Computed values

tetragonal CaMoO4 (calcium molybdate) (space group I4_1/amd, no. 141) | r²SCAN | mass density: 3.696 g/cc | average nearest-neighbor distance ⟨d_NN⟩: 1.868 Å | unit cell dimension a: 7.375 Å | c-axis length: 6.610 Å | mean separation ⟨d⟩ between molybdenum and its 4 closest neighbors: 1.769 Å [experiment: CaMoO4 (tetragonal, I41/a): density = 4.35 g/cm³ (298 K)]
trigonal MgGeN2 (magnesium germanium nitride) (space group P3m1, no. 156), (11-20) facet, 6.4 Å slab | GGA-PBEsol | average nearest-neighbor distance ⟨d_NN⟩: 1.847 Å | height difference between the highest and lowest nuclei in the film: 5.238 Å | smallest interatomic separation: 1.729 Å
trigonal MoSSe (space group P-3m1, no. 164), two-dimensional (2D) nanosheet, 2-layer-thick film | PBE+D3(BJ) | VBM depth below vacuum: 4.58 eV
rhombohedral GaBSb2 (space group R3m, no. 160), (11-20) facet, 8.0 Å slab | WC | electron affinity (EA): 4.21 eV